Compound; Space group; Method; Net magnetic moment [μB/atom]
intermetallic AuHg; P6₃/mmc; DFT (r2SCAN); 0.0
intermetallic YAgGa; C2/m; DFT (r2SCAN); 0.0